amorphous SiO2 with an OH coverage of 4.1 nm⁻², etch step (*O)2Si(OH)2 + HF(g) + HF(g) → (*O)2SiF(OH) + HF(g) + H2O(g) (HF replacing OH, with a second HF as the proton's relay), at a site where one Si atom starts bonded to O at 1.60, O at 1.63, O at 1.64, O at 1.64 Å, 1.45 nm² cell
functional: ωB97M-V//r2SCAN+rVV10 with a CCSD(T) cluster correction
remark: not checked against measurements; one patch of a glass that a learned potential made; one site of one small amorphous model; the surface is metastable, as it has a lower form
total binding energy of the two co-adsorbed molecules before reaction (negative if bound): -1.09 eV
energy of the separated products relative to the separated reactants: -0.22 eV
reaction energy from the separated reactants to the adsorbed products, before desorption: -1.03 eV
desorption energy (E_des) of both product molecules: 0.80 eV